SOGGA run on Ni2PtFe (space group I4/mmm), neutral missing platinum atom (VPt), 32-atom cell, from the pure elements (remark: doubtful: it includes the strain energy of another functional's geometry) finished: energy of formation = 2.58 eV
DFT-HSE06 run on Na2BSO4F3 (space group P-1), lead-on-sodium substitution (PbNa) (next to 3 F and 3 O), 1 in 8 finished: calculated widest band gap in the vicinity of the Fermi level = 4.124 eV, calculated HOMO-LUMO gap = 1.886 eV, total spin magnetic moment of the cell = 1 μB, maximum atom-resolved spin moment = 0.264 μB
DFT-HSE06 run on CdCsN3O6 (space group R3), sulfur-on-nitrogen substitution (SN), 8.33% S finished: calculated widest band gap in the vicinity of the Fermi level = 2.352 eV, calculated HOMO-LUMO gap = 2.352 eV, total spin magnetic moment of the cell = 1 μB, maximum atom-resolved spin moment = 0.174 μB
r2SCAN+rVV10 run on TaNbAsP (space group Pc), V substituting for Ta (site 1 of 2), 1 in 8 finished: substitution energy = 0.48 eV